{"formula": "ferroelectric LiTaO3", "sg": "R3c", "case": "Nb on Li's site, with the pure elements as reservoirs", "xc": "rev-vdW-DF2 with HSE06 band edges", "remark": "an unsure finite-size correction; not checked against measurements", "formation energy with the Fermi level at midgap [eV]": -2.14, "equilibrium charge state for a mid-gap Fermi level [e]": 4}
{"formula": "α-quartz germanium dioxide", "case": "phosphorus substitutional on oxygen (P(O)), at chemical potentials of 0 eV (P) and 0 eV (O) with respect to the elemental reference phases", "xc": "r2SCAN with HSE06 band edges", "remark": "an unsure finite-size correction; not checked against measurements", "formation energy with the Fermi level at midgap [eV]": 4.26}
{"formula": "ordered AlSb0.5As0.5", "sg": "P-4m2, tetragonal", "case": "interstitial molybdenum (Mo(i)), atomically ordered alloy, each species in equilibrium with its pure elemental phase", "xc": "rev-vdW-DF2 with HSE06 band edges", "remark": "a lower state may be missing; not checked against measurements", "formation energy with the Fermi level at midgap [eV]": 2.48, "equilibrium charge state for a mid-gap Fermi level [e]": 1}
{"formula": "B1 lead selenide", "case": "interstitial carbon (C(i)), atoms exchanged with reservoirs of the pure elements", "xc": "r2SCAN+rVV10 with HSE06 band edges", "remark": "a lower state may be missing; not checked against measurements", "formation energy with the Fermi level at midgap [eV]": 4.77, "equilibrium charge state for a mid-gap Fermi level [e]": 0.00}
{"formula": "ordered Mg0.125Zn0.875Se", "sg": "F-43m, cubic", "case": "iridium substitutional on zinc (Ir(Zn)), chemically ordered alloy, 4b position with a first shell of 4 Se at a mean radius of 2.47 Å, growth most favourable to this defect, μ − μ_element = 0 eV for Ir and -1.08 eV for Zn", "xc": "r2SCAN with HSE06 band edges", "remark": "not checked against measurements", "formation energy with the Fermi level at midgap [eV]": 2.47}
{"formula": "zinc-blende gallium antimonide", "sg": "F-43m, cubic", "case": "rhodium substitutional on gallium (Rh(Ga)), atoms exchanged with reservoirs of the pure elements", "xc": "rev-vdW-DF2 with HSE06 band edges", "remark": "an unsure finite-size correction; a lower state may be missing; not checked against measurements", "formation energy with the Fermi level at midgap [eV]": 1.06, "equilibrium charge state for a mid-gap Fermi level [e]": 0.00}
{"formula": "B1 lead sulfide", "case": "hafnium substitutional on lead (Hf(Pb)), atoms exchanged with reservoirs of the pure elements", "xc": "r2SCAN+rVV10 with HSE06 band edges", "remark": "not checked against measurements", "formation energy with the Fermi level at midgap [eV]": -2.98, "equilibrium charge state for a mid-gap Fermi level [e]": 2}
{"formula": "monoclinic arsenic triselenide", "case": "interstitial lithium (Li(i)), atoms exchanged with reservoirs of the pure elements", "xc": "r2SCAN+rVV10 with HSE06 band edges", "remark": "a lower state may be missing; not checked against measurements", "formation energy with the Fermi level at midgap [eV]": -1.68, "equilibrium charge state for a mid-gap Fermi level [e]": 1}
{"formula": "BiSbTe3", "sg": "P2/m, monoclinic", "case": "interstitial hydrogen (H(i)), atomically ordered alloy, each species in equilibrium with its pure elemental phase", "xc": "HSE06", "remark": "an unsure finite-size correction; a lower state may be missing; not checked against measurements", "formation energy with the Fermi level at midgap [eV]": 0.91, "equilibrium charge state for a mid-gap Fermi level [e]": 1, "E_form at the VBM (q = +1) [eV]": 0.59, "E_form at the VBM (q = -1) [eV]": 1.64}
{"formula": "Al7BN8", "sg": "Cm, monoclinic", "case": "interstitial manganese (Mn(i)), atomically ordered alloy, each species in equilibrium with its pure elemental phase", "xc": "rev-vdW-DF2 with HSE06 band edges", "remark": "a lower state may be missing; not checked against measurements", "formation energy with the Fermi level at midgap [eV]": 3.03, "equilibrium charge state for a mid-gap Fermi level [e]": 1}
{"formula": "ordered Ga0.5Al0.5Sb", "sg": "P-4m2, tetragonal", "case": "iron substitutional on gallium (Fe(Ga)), atomically ordered alloy, each species in equilibrium with its pure elemental phase", "xc": "r2SCAN+rVV10 with HSE06 band edges", "remark": "not checked against measurements", "formation energy with the Fermi level at midgap [eV]": 1.72, "equilibrium charge state for a mid-gap Fermi level [e]": -1}
{"formula": "ordered Mg0.75Cd0.25Te", "sg": "P-43m, cubic", "case": "nitrogen substitutional on tellurium (N(Te)), atomically ordered alloy, each species in equilibrium with its pure elemental phase", "xc": "HSE06", "remark": "a lower state may be missing; not checked against measurements", "formation energy with the Fermi level at midgap [eV]": 2.33, "equilibrium charge state for a mid-gap Fermi level [e]": -1, "E_form at the VBM (q = +1) [eV]": 3.11, "E_form at the VBM (q = 0) [eV]": 3.35, "E_form at the VBM (q = -1) [eV]": 3.71}